Simulation summary

With optB88-vdW//rev-vdW-DF2, we obtain for the reaction MoBr4* → MoBr3* + Br* on Mo(110) precovered with 10.7 O per nm² (1.12 nm² cell) (remark: the same calculation in rev-vdW-DF2 missed its lab check on clean surfaces' barriers; the layer has a lower arrangement that the search missed; the layer rearranges into a higher form than its reference, and a lower one may exist) an energy of the activated complex relative to the reactant in the gas phase of -2.87 eV.
Calculations on the reaction N2H4* → 2 NH2* on Ru(0001) precovered with 2.0 tmm per nm² (1.02 nm² cell, tmm: trimethylenemethane) with rev-vdW-DF2 (remark: this method missed its lab check on clean surfaces' barriers; any barrier to entering the layer is left out) yield an energy of the activated complex relative to the reactant in the gas phase of -1.04 eV.